{"compound": "the gas-phase silylation Mo((CH3)3CN)2Cl2 + SiH4 → Mo((CH3)3CN)2(SiH3)Cl + HCl", "method": "ωB97X-D3(BJ)", "d(Mo–Si) of the new bond in the first product [Å]": 2.51, "first-product Mayer bond order for the newly created Mo–Si bond": 0.95, "Mo Hirshfeld charge (first product) [e]": 0.59, "r(H–Cl) for the bond formed in the second product [Å]": 1.28, "Mayer bond order of the new H-Cl bond in the second product": 0.99}
{"compound": "gas-phase silylation Mo(CH2CHCH2)Cp(CO)2 + SiH2Cl2 → Mo(SiHCl2)Cp(CO)2 + CH3CHCH2", "method": "ωB97X-D3(BJ)", "remark": "an atom bridges the metal and another atom in the product", "d(Mo–Si) of the new bond in the first product [Å]": 2.28, "first-product Mayer bond order for the newly created Mo–Si bond": 1.17, "Mo Hirshfeld charge (first product) [e]": 0.24}